Calculated properties

CdMgTe4Zn2 in #156, (11-20) facet, 11.0-Å-thick slab; r2SCAN meta-GGA; calculated direct gap Eg,dir: 2.363 eV
At4Au2Zn in #121, (1 0 1) facet, 17.1-Å-thick slab; HSE06 hybrid DFT; calculated direct gap Eg,dir: 1.577 eV
barium hexafluoroplumbate(IV) in #148; mBEEF; calculated direct gap Eg,dir: 3.898 eV
AsClSe in #156, freestanding sheet, 2-layer stack; mTASK; calculated direct gap Eg,dir: 1.248 eV
O6SnTi2 in #162, (11-20) facet, 10.0-Å-thick slab; r2SCAN+D3(BJ)-ATM; calculated direct gap Eg,dir: 2.849 eV
N3Sr2V in #15, (0 0 1) facet, 12.2-Å-thick slab; HSE06 hybrid DFT; calculated direct gap Eg,dir: 2.817 eV
BaBiCuSe3 in #11, (0 1 0) facet, 6.2-Å-thick slab; HSE06 hybrid DFT; calculated direct gap Eg,dir: 1.568 eV
Ga2In2PSb3 in #156, (11-20) facet, 8.7-Å-thick slab; r2SCAN meta-GGA; calculated direct gap Eg,dir: 1.409 eV
CdO4Rb2Zn2 in #12, (1 1 0) facet, 13.1-Å-thick slab; r2SCAN meta-GGA (remark: doubtful: the cells may differ in a second way, such as a distortion that only some of them made, so their differences needn't come from the stated change); calculated direct gap Eg,dir: 2.150 eV
ZnHfN2 in R-3m; HSE06 hybrid DFT; calculated direct gap Eg,dir: 3.228 eV
Al2BiSb, film with its surfaces parallel to the (110) planes, with a thickness of about 9 Å; DFT-LDA; calculated direct gap Eg,dir: 1.020 eV
Al2AsGa2P3 in #156; HISS+SOC; calculated direct gap Eg,dir: 2.538 eV
MgHN in Ama2, (110) surface, 8.8 Å film; r2SCAN meta-GGA; calculated direct gap Eg,dir: 2.724 eV
Al3In2P5 in #160, (11-20) facet, 8.0-Å-thick slab; HSE06 hybrid DFT; calculated direct gap Eg,dir: 2.317 eV
AgCl3Mg in #11; HSE06 hybrid DFT; calculated direct gap Eg,dir: 4.330 eV; harmonic average of the effective mass of holes over crystal directions: 1.777 m_e
Li2O3Ta in #12, (0 1 0) facet, 13.2-Å-thick slab; r2SCAN meta-GGA; calculated direct gap Eg,dir: 1.132 eV
B1 gallium mononitride; HSE06 hybrid DFT; calculated direct gap Eg,dir: 4.099 eV; vs measured: GaN (2H, P63mc): band gap 3.39 eV (direct)
trirutile Bi2MgO6; MVS; calculated direct gap Eg,dir: 0.792 eV; vs measured: optical gap 1.8 eV (diffuse reflectance)
dilithium oxide in #136; HSE06 hybrid DFT; calculated direct gap Eg,dir: 5.205 eV
AgAuK2O4 in #38, (0 1 0) facet, 6.4-Å-thick slab; HSE06 hybrid DFT; calculated direct gap Eg,dir: 2.052 eV
Hg3SSe2 in #9, (0 1 0) facet, 19.3-Å-thick slab; HSEsol; calculated direct gap Eg,dir: 0.567 eV
KSrBr3 in Cmcm, (110) surface, 12.6 Å film; HSE06 hybrid DFT; calculated direct gap Eg,dir: 5.027 eV
In4SSe3 in #6; HSE12; calculated direct gap Eg,dir: 1.628 eV
F3In2 in #12; HSE06 hybrid DFT; calculated direct gap Eg,dir: 2.644 eV